{"compound": "monoclinic HfO2", "system": "oxygen-site vacancy neighboring a silicon dopant on a hafnium site, net charge -1, oxygen site of coordination number 3, defect symmetry C1", "method": "r2SCAN", "average distance between the defect Si atom and 2 neighboring O atoms [Å]": 1.718, "net integrated spin magnetization [μ_B]": 1}